hydroxyl-covered monoclinic HfO2(-111) with OH densities of 2.3 nm⁻² (terminal) and 2.3 nm⁻² (bridging), surface Hf atom (bonded to 6 O, and to N of the adsorbate; 1.8 Å below the adsorbate-free surface's top heavy atom) beside intact adsorbed benzotriazole, 0.76 nm⁻² coverage; r²SCAN+rVV10; shortest Hf-O bond distance 2.05 Å; Hf-O bond length (max) 2.25 Å; bond length between surface Hf and adsorbate N 2.42 Å